According to r2SCAN+U+rVV10, FePtCl6 (space group C2/c) has an average on-site plus induced spin moment μs per Fe of 4 μ_B.
At the r2SCAN level, Mo1 Nb2 O9 Sr3 (space group No. 164) shows an average on-site plus induced spin moment μs per Mo of 1.99 μ_B.
At the r2SCAN+U level, Co1 Cu2 O6 Se1 (space group No. 15) shows an average on-site plus induced spin moment μs per Cu of 1 μ_B and an average on-site plus induced spin moment μs per Co of 3 μ_B.
At the r2SCAN+U level, F6 Li1 Mg1 V1 (space group No. 102) shows an average on-site plus induced spin moment μs per V of 2 μ_B.
At the r2SCAN level, TiVS4 (space group C2/m) shows an average on-site plus induced spin moment μs per V of 1.03 μ_B.
At the r2SCAN level, Ir1 O6 Sr2 Zr1 (space group No. 225) shows an average on-site plus induced spin moment μs per Ir of 0.99 μ_B.
According to r2SCAN+U, Ba1 Mn1 O7 P2 (space group No. 2) has an average on-site plus induced spin moment μs per Mn of 5 μ_B.
According to r2SCAN+U+rVV10, Cl6 Co1 K1 Ru1 (space group No. 5) has an average on-site plus induced spin moment μs per Co of 3 μ_B and an average on-site plus induced spin moment μs per Ru of 1 μ_B.
At the r2SCAN+U level, Ga1 O3 V1 (space group No. 62) shows an average on-site plus induced spin moment μs per V of 2 μ_B.
At the r2SCAN+U level, Eu1 Fe2 Si2 (space group No. 139) shows an average on-site plus induced spin moment μs per Eu of 7.12 μ_B and an average on-site plus induced spin moment μs per Fe of 2.31 μ_B.
According to r2SCAN, Cs4 Ir1 O6 (space group No. 167) has an average on-site plus induced spin moment μs per Ir of 0.99 μ_B.
According to r2SCAN+U, Gd1 Mn1 O6 Sb1 (space group No. 149) has an average on-site plus induced spin moment μs per Gd of 7 μ_B and an average on-site plus induced spin moment μs per Mn of 3 μ_B.